Computed values

Crystal & Space group & Theory & Electronic permittivity by independent particles & Absorption coefficient at 589 nm [per μm] & Limiting solar efficiency of a film 30 nm thick [%] \\
\hline
NbMoO4 & I41md & r²SCAN+U with independent particles and r²SCAN+U's gap & 6.73 & 13.70 & 14.2 \\